Simulation summary

| compound | symmetry | case | functional | geometry-optimised interlayer separation (layers 1 and 2 from the top) [angstrom] | geometry-optimised interlayer separation (layers 2 and 3 from the top) [angstrom] | geometry-optimised interlayer separation (layers 3 and 4 from the top) [angstrom] |
|---|---|---|---|---|---|---|
| Cu2Al3 | P-3m1 | free-standing 1.14 nm thick (10-10) film, 10 atomic layers, both faces Al-terminated | DFT-r2SCAN | 1.196 | 1.216 | 1.205 |
| Al<sub>3</sub>Ni<sub>2</sub> | P-3m1, No. 164 | free-standing 1.4 nm thick (11-20) film, 7 atomic layers | DFT-r2SCAN | 1.974 | 2.003 | 2.004 |
| ScAl<sub>2</sub> | Fd-3m, No. 227 | free-standing 0.5 nm thick (100) film, 5 atomic layers, both faces Al-terminated | DFT-r2SCAN | 0.989 | 0.869 | 0.869 |